{"compound": "HfO2", "space_group": "Pca21", "system": "Al on Hf's site next to a vacancy of O, charge 0, spin 1/2, on the O site with 4 Hf at a mean 2.18 Å, about C1 symmetry, nucleus: O with 3 Hf at 2.04 to 2.15 Å, 5.09 Å from the atom with the most spin", "method": "r2SCAN on HSE06 geometries", "remark": "the electron may be partly the host's own; in a test radical the isotropic part was over 25% off the all-electron value", "¹⁷O isotropic hyperfine coupling constant [MHz]": -10.8, "uniaxial hyperfine constant b of the oxygen-17 nucleus (A∥ = a + 2b) [MHz]": -1.91}
{"compound": "monoclinic zirconium dioxide", "space_group": "P2_1/c", "system": "Co_Zr defect, charge +2, spin 5/2, about C1 symmetry, nucleus: O with 1 Co at 1.92 Å and 3 Zr at 2.21 to 2.40 Å, 1.92 Å from the atom with the most spin", "method": "hybrid DFT (HSE06)", "remark": "a lower, rearranged state exists; the ground state is unsure", "¹⁷O isotropic hyperfine coupling constant [MHz]": -4.08, "uniaxial hyperfine constant b of the oxygen-17 nucleus (A∥ = a + 2b) [MHz]": 1.86, "CQ(¹⁷O) [MHz]": -4.42, "electric field gradient asymmetry parameter": 0.40, "net spin within the atom's Voronoi cell [electrons]": 0.057, "PAW-sphere s spin population of the atom [electrons]": 0.003}